Calculated properties

Ga₆CoLa (P4/mmm), indium on the gallium site (next to 2 Co and 3 Ga), sublattice concentration 1/24 | HSE06 hybrid DFT | mean density of states in a window of roughly ±0.4 eV centred on E_F 0.271 states/eV per atom
In₅CN₄ (I4/m) | v2-sregTM | mean density of states in a window of roughly ±0.4 eV centred on E_F 0.398 states/eV per atom
ZrIr2Pt (P4/mmm), neutral Ir vacancy, 32-atom cell | HSE06 hybrid DFT | mean density of states in a window of roughly ±0.4 eV centred on E_F 0.402 states/eV per atom
SnAlAu₂Ba (P4/nmm), neutral tin antisite on the gold site (4-fold site), 30-atom supercell | r2SCAN+D3(BJ)-ATM | mean density of states in a window of roughly ±0.4 eV centred on E_F 0.413 states/eV per atom
UCoAl (P-62m) | r2SCAN meta-GGA (remark: doubtful) | mean density of states in a window of roughly ±0.4 eV centred on E_F 0.996 states/eV per atom | spin polarisation of the electronic states near the Fermi level 37.50 % | maximum site-projected spin moment 1.791 Bohr magnetons
HfTi₃CN₃ (Pm-3m), neutral nitrogen vacancy, 32-atom supercell | HSE06 hybrid DFT | mean density of states in a window of roughly ±0.4 eV centred on E_F 0.299 states/eV per atom
Pt₄SSe₃Te₄ (Pm) | r2SCAN+rVV10 | mean density of states in a window of roughly ±0.4 eV centred on E_F 0.296 states/eV per atom
PdCa₂O₄ (Fd-3m) | r2SCAN meta-GGA | mean density of states in a window of roughly ±0.4 eV centred on E_F 1.004 states/eV per atom
Ni₅Pt₂Co₂ (C2/m) | DFT (PBEsol) | mean density of states in a window of roughly ±0.4 eV centred on E_F 1.300 states/eV per atom | spin polarisation of the electronic states near the Fermi level -59.30 % | shear modulus (VRH average) 109.0 GPa | modulus of elasticity (Hill average) 284.1 GPa | maximum site-projected spin moment 1.832 Bohr magnetons | polycrystalline Poisson's ratio ν (Hill average) 0.303
AlPt₄La₂Ge₃ (P-4m2), neutral platinum vacancy (site 3 of 3), 30-atom supercell | OFR2 | mean density of states in a window of roughly ±0.4 eV centred on E_F 0.567 states/eV per atom
Y₈C₃NS₄ (R-3m), neutral carbon vacancy, 32-atom supercell | HSE06 hybrid DFT | mean density of states in a window of roughly ±0.4 eV centred on E_F 0.222 states/eV per atom
Zr₂S₃ (P-31c), neutral sulfur self-interstitial, 40-atom supercell | optPBE-vdW | mean density of states in a window of roughly ±0.4 eV centred on E_F 0.450 states/eV per atom